Simulation summary

With PBEsol ΔSCF on r²SCAN+rVV10 geometries, we obtain for a C atom (in C5H15N2Si; bonded to 3 H and Si) of the adsorbed product of the step O-H* + SiMe2(NMe2)2 → O-SiMe(NMe2)2* + CH4 on amorphous SiO2 with 4.1 OH per nm² (coverage 0.69 per nm²) (remark: not checked against measurements; one small patch, and a learned potential made the glass; the surface is metastable, as it has a lower form; the product may have lower forms) a C 1s binding energy shift relative to C bonded to 3 H and one Si in gas-phase SiMe2(NMe2)2 of 0.42 eV.